r²SCAN run on VMo2NbO8 (No. 10) finished: average volume per atom = 10.9 Å³/atom
HSEsol run on Sr2CuWO6 (strontium copper tungstate) (No. 12) finished: theoretical band gap Eg = 2.99 eV
M08-HX run on ZnNbVO6 (No. 8), +1% uniaxial strain parallel to [100] finished: theoretical band gap Eg = 7.38 eV
HSE06 run on Be6CdHgS8 (No. 216) finished: theoretical band gap Eg = 3.63 eV
r²SCAN run on Sc2FeGa4Ge2 (No. 139) finished: average volume per atom = 17.0 Å³/atom
GGA-PBEsol run on Ca2AlGaSn2H2 (No. 156) finished: average volume per atom = 19.7 Å³/atom
r²SCAN run on Hf2Ti2In (No. 47), biaxially strained by +2% in the (001) plane, cell otherwise fixed finished: mean NN distance = 2.980 angstrom, shortest bond length from Hf to its first coordination sphere = 2.967 angstrom, maximum distance from Hf to its first-shell neighbors = 3.271 angstrom
GGA-PBEsol run on MgZrNi4 (F-43m) finished: electronic density of states near the Fermi level (within about 0.2 eV) = 0.599 states/eV per atom, Hill shear modulus = 79.87 GPa, Hill Young's modulus EH = 207.1 GPa, elastic stiffness c11 = 249.3 GPa, elastic stiffness c12 = 129.4 GPa, elastic stiffness c44 = 96.79 GPa
GGA-PBEsol run on PbCd3Se2S2 (No. 1), ordered, space group P1, 50% unlike pairs finished: theoretical band gap Eg = 1.15 eV
r²SCAN run on CaSnN2 (Pmmn) finished: bulk modulus = 104 GPa
PET-MAD-S 1.6 (machine-learned potential) run on TaZr2SiGe (No. 26) finished: formation energy per atom = -0.83 eV atom⁻¹
GGA-PBEsol run on WAlSe4 (No. 12) finished: average volume per atom = 20.7 Å³/atom
HSE06 run on Nb2CoAl4 (No. 8) finished: theoretical band gap Eg = 0.00 eV
r2SCAN+rVV10 run on C14H14N4O4 (No. 2), biaxially strained by +3% in the (001) plane, cell otherwise fixed (remark: doubtful) finished: average electron effective mass = 3.49 mₑ
SOGGA run on RbKAuAs (No. 11) (remark: doubtful) finished: directional harmonic mean hole mass ⟨1/mh*⟩⁻¹ = 1.444 mₑ
r²SCAN run on TiCuB (No. 164) finished: crystallographic density Dx = 5.847 g/cc, mean NN distance = 2.173 angstrom, length of lattice vector a = 2.986 angstrom, c lattice constant = 8.992 angstrom, mean distance d_avg of the 12 nearest atoms from the Cu site = 2.776 angstrom
HSE06 run on K2MnCl4Br2 (I4/mmm) finished: net spin moment = 0.33 Bohr magnetons per atom
r²SCAN run on C6H8As2 (P21/c), at 2 GPa finished: theoretical smallest valence-to-conduction band gap at the same k-point = 1.072 eV
r²SCAN run on Ca3Cu2O5 (No. 71) finished: length of lattice vector a = 3.221 angstrom, unit cell dimension b = 3.809 angstrom, c lattice constant = 19.85 angstrom, crystallographic density Dx = 4.463 g/cc, mean NN distance = 2.057 angstrom, shortest bond length from O to its first coordination sphere = 1.905 angstrom
r²SCAN run on Ca2Mg2SiGe (No. 11) finished: theoretical band gap Eg = 0.17 eV
LDA run on WMnFeZn (No. 216), in the WMnFeAl lattice finished: electronic density of states near the Fermi level (within about 0.2 eV) = 1.072 states/eV per atom, Fermi-surface average of vF = 1.833 10⁵ m/s, spin polarization near the Fermi level = -50.60 %, maximum local spin moment = 0.450 Bohr magnetons
PET-MAD-S 1.6 (machine-learned potential) run on CuPS3 (No. 2) finished: aggregate shear-wave velocity VS = 1.986 km s⁻¹, Debye characteristic temperature from elastic data = 234.2 K
GGA-PBEsol run on Zr2MnIr2ZnAl2 (No. 42) finished: electronic density of states near the Fermi level (within about 0.4 eV) = 0.536 states/eV per atom
SevenNet-l3i5 (machine-learned potential) run on SrTaO3 (No. 140), +1% uniaxial strain parallel to [110] finished: strain energy Es = 1.106 meV per atom, uniaxial stress σ (positive in tension) = 2.641 GPa